At the PET-OMAD-S (machine-learned potential) level, a neutral Pd vacancy (site 2 of 3) in Pd3NiSi4 [Pm] (32-atom cell, from the pure elements) shows a formation energy E_f of 2.35 eV. According to HSE12s, a neutral In_Pt center (next to 6 In and 2 Pt) in In4Pt3 [R-3m] (cell size N_atoms = 28) has a N(E) within ~0.4 eV of EF of 0.352 states/eV per atom. According to HSE06, the (001) surface of W6Ag [C2/m] (10.5 Å film) has a N(E) within ~0.2 eV of EF of 0.627 states/eV per atom. At the PBEsol level, the zinc-blende AlAs(110) surface [F-43m] (8.0-Å-thick slab) shows an E_surf of 0.80 J/m2. According to r²SCAN+SOC, a neutral Bi interstitial in Zr8Bi [I4/mmm] (27-atom cell, Zr-rich) (remark: doubtful: it includes the strain energy of another functional's geometry) has a formation energy E_f of 4.44 eV. According to PBEsol, a Cd_Hg center in HgCu2SiSeTe3 [Cm] (on 1 of 4 sublattice sites) has a N(E) within ~0.4 eV of EF of 0.096 states/eV per atom. At the HLE17 level, the Ga4HgAs4S(11-20) surface [R3m] (8.0-Å-thick slab) shows an ionisation energy of 6.49 eV. At the r2SCAN level, AlGa4Pd [I4/mcm] shows a formation energy of -0.26 eV/atom. According to PBEsol, the MnSrSb2(100) surface [P4/nmm] (6.5-Å-thick slab) (remark: not the ground state) has a calculated energy band gap of 0.00 eV. At the HSE06 level, the (010) surface of CsOsNO3 [Pnma] (3.6 Å film) shows a calculated energy band gap of 4.67 eV. According to HSE06, In substituting for Sn in Pb8Sn2S5Se5 [P-1] (1 in 4) (remark: doubtful) has a total spin magnetic moment of the cell of 0.000 μ_B and a largest on-site spin moment of 0.000 μ_B. At the PET-OMat-S (machine-learned potential) level, NiPd3PtFe5 [P4mm] shows a bulk modulus of 116 GPa. According to r2SCAN, GaCdZnAgTe4 [Pm] has a volume of 31.4 Å3/atom. At the GAM level, Ni6Pt5Mn [Cmmm] (remark: doubtful: it includes the strain energy of another functional's geometry) shows a formation energy of -0.11 eV/atom. At the r2SCAN level, AuNi4S8 [F-43m] shows a N(E) within ~0.4 eV of EF of 0.516 states/eV per atom. At the HSEsol level, a (010) surface slab of PtIr2 (around 12 angstroms thick, outermost iridium swapped out for rhodium) shows a N(E) within ~0.2 eV of EF of 0.781 states/eV per atom. At the mBEEF level, P substituting for Se (2-fold site) in Ag2TeSe4 [Pbam] (1 in 16) (remark: doubtful: it includes the strain energy of another functional's geometry) shows a substitution energy of -0.13 eV. At the vdW-DF3-opt2 level, W3Ta5 [Im-3m] shows a volume of 17.0 Å3/atom. At the HSE06 level, AlIn2Zr [I4/mmm] shows a calculated energy band gap of 0.00 eV. According to PBEsol, Nb2Rh [I4/mcm] has a bulk modulus of 219 GPa. According to MACE-MPA-0 (machine-learned potential), Al2In4AsSb5 [C2] has a polycrystalline transverse sound velocity of 1.965 km/s and a Debye temperature derived from elastic moduli of 204.8 K. According to LDA, the (11-20) surface of HfNbCN [P3m1] (4.7 Å film) has a N(E) within ~0.2 eV of EF of 0.735 states/eV per atom. At the r²SCAN+SOC level, Hf4C2AsSe [P-6m2] shows a N(E) within ~0.2 eV of EF of 0.316 states/eV per atom. At the PBEsol level, the (010) surface of Sc3SiSe2 [C2/c] (11.4 Å film) shows a work function of 3.86 eV. According to PBEsol, the Al3Cu2CoZrHf2(010) surface [Amm2] (5.6-Å-thick slab) has a calculated energy band gap of 0.00 eV. At the r²SCAN+D3(BJ) level, PdPt3S8 [R-3m] shows a volume of 19.6 Å3/atom. According to PBEsol, the Al6PAs5(100) surface [C2] (12.0-Å-thick slab) has an E_surf of 0.82 J/m2. At the vdW-DF2 level, RhIr2Mg6 [P-3m1] shows a N(E) within ~0.2 eV of EF of 0.322 states/eV per atom. At the r2SCAN level, the ordered Ba2Si0.5Ge0.5(11-20) surface [R-3m] (5.5-Å-thick slab) shows an ionisation energy of 2.25 eV. According to HSE06, an As_S center (next to 1 Hg and 3 Zn) in Zn3HgCd2S6 [P3m1] (on 1 of 18 sublattice sites) (remark: doubtful: the k-mesh, or the interpolation on it, may be too coarse) has a calculated maximum bandgap in the neighbourhood of the Fermi energy of 1.736 eV. According to PET-OMAD-S (machine-learned potential), Sc3Y4 [I4/mmm] has a volume of 27.6 Å3/atom. At the HSE06 level, the Al3IrLa(100) surface [I4mm] (10.7-Å-thick slab) shows a calculated energy band gap of 0.00 eV.